First-principles data

With HISS, we obtain for an O vacancy near the interface of SiO2 on relaxed Si0.25Ge0.75(001) (0.1 Å into the Si0.25Ge0.75 from interface 1, total charge 0, reaction: Si-Si + H2 → Si-H + H-Si) (remark: one path at one site in one model; the reactants have a lower arrangement; not checked against measurements) a forward barrier of 1.71 eV and a reaction energy (final less initial state) of -0.27 eV.
Calculations on an O vacancy near the interface of amorphous Al2O3 on amorphous InGaZnO4 (1.4 Å into the amorphous Al2O3 from interface 2, total charge 0, reaction: the O vacancy + H2 → 2 H on its cations) with HSE (remark: one path at one site in one model; not checked against measurements) yield a forward barrier of 1.36 eV, a reverse barrier of 2.03 eV and a reaction energy (final less initial state) of -0.67 eV.